First-principles data

Calculations on Si2H6 adsorbed on the Rh(111) surface precovered with 9.9 × 10^14 F atoms/cm² (surface cell area 1.01 nm²) with rev-vdW-DF2 (remark: it may split as it lands) yield a net Bader charge on the adsorbate of 0.94 e, a work function change on adsorption of -1.12 eV and a highest harmonic wavenumber of the adsorbate of 2226 cm-1.
Calculations on a surface F atom (bonded to Si, and to Al of the adsorbate; 0.1 Å above the adsorbate-free surface's top heavy atom) beside reacted AlEt3 (split into C4H10AlF (with F from the slab, on F) and C2H5 (on Si)) on β-Si3N4(0001) surface with 6.0 F and 6.0 NH per nm² (θ = 0.67 nm⁻²) with PBEsol ΔSCF on r²SCAN+rVV10 geometries (remark: its lab check passed, but had no case like this; other products may be lower) yield a core-level F 1s binding energy (from the vacuum level of the adsorbate-free surface, calibrated to one measured line) of 692.68 eV.
With r²SCAN+rVV10, we obtain for the band of the bend of OH bonded to Si (mixed with the Si-O stretch of OH bonded to Si; the higher in wavenumber of 2 such; 2 modes per cell) at the reacting site after the step Hf-O-H* + HfCl4 → Hf-O-HfCl3* + HCl (earlier: HfCl4 binds at O-H and loses Cl as HCl, then H2O replaces the grafted group's Cl with OH, releasing HCl (three times)) on SiO2(101) (α-cristobalite, 4.9 single silanols/nm²) (cell area 1.6 nm²) (remark: such values missed their lab check in r2SCAN+rVV10; the product may have lower forms) a harmonic wavenumber (intensity-weighted mean) of 929 cm-1.
With PBEsol ΔSCF on HSE06 geometries, we obtain for a Si atom (bonded to 3 O at 1.58 to 1.60 Å and 1 F at 1.68 Å; bonded to the added F; 2.0 Å into the amorphous SiO2 from the interface at the Ga face (0001) of GaN) at an O vacancy with added F (charge 0; spin moment 1 μB; 1.0 Å into the amorphous SiO2 from the interface at the Ga face (0001) of GaN) in a stack of SiO2/GaN system (polar GaN orientations) (remark: atoms' shifts narrowly missed their lab check; one small model of the interface; the frozen core made Si's shifts 12% too large in test molecules) an initial-state part of the Si 2p shift (relative to the mean line inside the amorphous SiO2 without the defect) of 0.44 eV and a final-state (screening) part of the Si 2p shift (relative to the mean line inside the amorphous SiO2 without the defect) of -0.28 eV.
With all-electron r²SCAN ΔSCF on r²SCAN+rVV10 geometries, we obtain for a Si atom (bonded to 3 H and Cl) of gaseous chlorosilane (SiH3Cl) (isolated molecule) a core-level Si 2p3/2 binding-energy shift (relative to Si bonded to 4 H in gaseous SiH4) of 0.89 eV.
With HSE06 on r²SCAN geometries, we obtain for interstitial Mo at the 90° Shockley partial in Si (Fd-3m) (Burgers vector 1/6⟨112⟩, line along ⟨110⟩, glide plane (111), core structure: glide set, with the single-period reconstruction, one defect per 15.4 Å of line) (remark: the same calculation in r2SCAN missed its lab check; the clean core has a lower form, which was corrected for) a binding energy to the dislocation (positive if they attract, Fermi level 0.1 eV above the valence band) of 0.52 eV and a binding energy to the dislocation (positive if they attract, Fermi level 0.98 eV above the valence band) of 0.64 eV.
With RPBE, we obtain for Mg at the coincidence interface of Mo(110) with N-terminated WC-type TaN(0001) (one solute atom per 1.05 nm², matched at 15:14 surface cells, rotated by 0.4°, TaN strained by 1.4% and -0.7%) (remark: not checked against measurements; an idealized interface, with no sites tried inside the TaN) a segregation energy from a substitutional site in bulk Mo (negative if bound) (most stable site) of -1.04 eV.
With r2SCAN meta-GGA, we obtain for hexagonal wurtzite ZnO having Na on 8.33% of its cation sites and compensating vacancies on 4.17% of its O sites (zero pressure, one Zn44Na4O46 SQS, single-domain state) (remark: not checked against measurements) an elastic constant C11 of 165 GPa, an elastic constant C12 of 100 GPa, an elastic constant C13 of 88 GPa, an elastic constant C33 of 175 GPa and an elastic constant C44 of 31 GPa.
With HSE06 on r²SCAN geometries, we obtain for an In atom (bonded to 5 O; 3.78 Å from the defect) at an O vacancy with one H 2.6 Å away (charge -1; as H on metal; the missing O was bonded to 1 In, 1 Ga and 1 Zn; the metals nearest to the vacant site are In at 1.5 Å, Ga at 1.6 Å, Ga at 2.6 Å, Ga at 3.5 Å and Ga at 3.6 Å) in amorphous InGaZnO4 (remark: such values missed their lab check, which had only other elements; a learned potential made the glass; the structure isn't a minimum in HSE06; metals trap two of the electrons, and in HSE06 such forms are almost never as stable as charge +1) a quadrupole coupling C_Q of ¹¹⁵In of 263 MHz.
Calculations on a Ta atom (in C8H24N4Ta; bonded to 4 N, and to Ge of the surface) of reacted Ta(NMe2)5 (split into C8H24N4Ta (on Ge) and C2H6N (on Ge)) on bare Ge(100), with buckled dimers (p(2×2)) (coverage 0.78 per nm²) with PBEsol ΔSCF on r²SCAN+rVV10 geometries (remark: its lab check passed, but had no case like this; its calibration, in a metal, may not carry over; other products may be lower; less sure, as electrons probably drifted into a level that the hole pulls down; less sure for a transition metal in a compound) yield a core-level Ta 4f7/2 binding energy (from the vacuum level of the adsorbate-free surface, calibrated to one measured line) of 28.89 eV.
With rev-vdW-DF2, we obtain for SiH3SiH2 adsorbed on Si-terminated IrSi(011) (axes b < a < c) precovered with 8.9 Cl per nm² (1.57 nm² cell) (remark: this method missed its lab check on clean surfaces) a formation energy (against SiH4(g) and H2(g)) of -1.22 eV.
Calculations on a Zn atom (bonded to 4 O; 3.76 Å from the defect) at an O vacancy (charge +2; the missing O was bonded to 1 In and 3 Zn; nearest metals Zn at 1.9 Å, Zn at 2.3 Å, In at 2.3 Å, Zn at 2.6 Å and Zn at 2.9 Å) in a-InZnO (In:Zn = 1:2) with LAK on r²SCAN geometries (remark: such values missed their lab check; a learned potential made the glass) yield a quadrupole coupling C_Q of ⁶⁷Zn of 10.4 MHz.
With r2SCAN meta-GGA, we obtain for the 13 O atoms (those within 4 Å of the defect) at an O vacancy with one H 2.2 Å away (charge -1; as H on metal; the missing O was bonded to 2 Ga and 2 Zn; the metals nearest to the vacant site are Ga at 1.4 Å, Ga at 1.6 Å, Zn at 2.1 Å, Zn at 2.6 Å and Zn at 2.7 Å) in amorphous Ga-Zn oxide (Ga:Zn = 1:1) (remark: not checked against measurements; a learned potential made the glass; metals trap two of the electrons; without the cell's charged background, about 0.2 eV higher per unit of positive charge) a mean initial-state O 1s binding-energy shift (relative to the same atoms without the defect) of -0.07 eV.
With DD-PBE0 on HSE06 geometries, we obtain for Ir substituting for Si in 4H-silicon carbide (4H polytype, charge 0, spin 1/2, on the hexagonal site of Si, about Cs symmetry, nucleus: Si with 4 C at 1.86 to 1.88 Å, 3.11 Å from the atom with the most spin, mean of 2 alike) a net spin on the atom (in its Voronoi cell) of 0.032 electrons.
Calculations on adsorbed HI on tetragonal WSi2(112) (Si termination, 14.5 F/nm² preadsorbed) (surface cell area 1.24 nm²) with RPBE//rev-vdW-DF2 (remark: the same calculation in rev-vdW-DF2 missed its lab check on clean surfaces; the surface itself rearranges; the layer rearranges into a lower form than its reference; the layer has a lower arrangement that the search missed; may include a further rebuilding of the surface) yield an adsorption energy (negative if bound) of 0.07 eV.
Calculations on a Si–Si defect pair (Si_Hf–Si_Hf) in ferroelectric orthorhombic hafnia (charge -1, spin 1/2, about C1 symmetry, nucleus: Si with 6 O at 1.79 to 1.87 Å, part of the defect, 3.12 Å from the atom with the most spin) with r²SCAN on HSE06 geometries (remark: this charge is never the stable one; the electron may be partly the host's own) yield a net spin on the atom (in its Voronoi cell) of 0.011 electrons.
Calculations on the etch reaction 1/2 La2O3(s) + 3 HCl(g) + 2 NH3(g) → LaCl3(NH3)2(g) + 1.5 H2O(g) of bulk La2O3 (P-3m1) with rev-vdW-DF2//r²SCAN+rVV10 (remark: only r2SCAN+rVV10 has a lab check's verdict) yield an overall reaction energy per atom removed of -1.64 eV.
Calculations on an O atom (bonded to 3 In and 1 Zn; 3.21 Å from the defect) at interstitial H (charge -1; as H on metal; nearest metals In at 1.7 Å, Zn at 1.8 Å, In at 2.1 Å, In at 3.3 Å and In at 3.4 Å) in amorphous In-Zn oxide (In:Zn = 2:1) with LAK on r²SCAN geometries (remark: such values missed their lab check; a learned potential made the glass; usually not the lowest form at this charge; the sign means little, as η is near 1) yield a quadrupole coupling C_Q of ¹⁷O of -2.15 MHz.
Calculations on an O atom (bonded to 1 Ga and 3 Zn at 1.86 to 2.11 Å) in a-GaZnO (Ga:Zn = 1:2) (quenched structure 5, no defects) with HSE06 on r²SCAN geometries (remark: such values missed their lab check; a learned potential made the glass; the sign means little, as η is near 1) yield a quadrupole coupling C_Q of ¹⁷O of -2.33 MHz.
Calculations on one impact of a neutral 80 eV Ar atom on graphite(0001) (incident along the normal, aimed at a point 0.1 Å from the middle of the widest gap between the top atoms, on a line that passes 1.32 Å from C at the top and 1.36 Å from C at the top, slab at 0 K, depths below the host's highest atom, negative above it) with r²SCAN molecular dynamics (remark: one trajectory, not a mean) yield a gain in potential energy (at 0.7 fs) of -0.02 eV, a gain in potential energy (at 4 fs) of 0.46 eV, a gain in potential energy (at 7.3 fs) of 3.88 eV, a gain in potential energy (at 10.8 fs) of 16.92 eV, a gain in potential energy (at 13.1 fs) of 28.44 eV and a gain in potential energy (at 14.9 fs) of 34.36 eV.
With r²SCAN on rescaled PBEsol geometries, we obtain for a free-standing 1.13 nm thick (111) film of Pt (Fm-3m) (5 atomic layers, with 7.5 H atoms/nm² adsorbed in an ordered layer on the top face) a density of states at the Fermi level (per atom of the conductor) of 2.27 states/(eV atom).
With r2SCAN meta-GGA, we obtain for P on Si's site with added H near the interface of Si4O5N2 on Si(001) (1.0 Å into the Si from interface 1) (remark: one site in one model; shallow levels aren't counted) a stable charge across the gap of Si of 0.00 e.
Calculations on an O atom (bonded to C; one of 2 alike) of intact adsorbed dicobalt hexacarbonyl tert-butylacetylene on bare C54-TiSi2(001) (coverage 0.64 per nm²) with r²SCAN ΔSCF on r²SCAN+rVV10 geometries (remark: not checked against measurements; the thin slab distorts; the surface is metastable, as it has a lower form; partly dissociated, with a bond stretched by over 18%; a charge-transfer final state, so the main line may lie higher) yield a core-level O 1s binding-energy shift (relative to O bonded to C in gaseous CCTBA, after adding the adsorbate-free surface's work function) of -2.91 eV and a final-state (screening) part of the O 1s shift (relative to O bonded to C in gaseous CCTBA, after adding the adsorbate-free surface's work function) of -2.03 eV.
Calculations on an N dangling bond (backed by two Si) with Se in place of the N near the interface of Si2N2O on Si(001) (0.4 Å into the amorphous Si2N2O from interface 1) with HSE06 hybrid DFT (remark: one site in one model; one charge is only metastable; a nearby site is lower; a lower state of another sort isn't counted; this method missed its lab check) yield a transition level above valence band of Si (+2/+1) of -0.09 eV and a transition level above valence band of Si (+2/0) of -0.15 eV.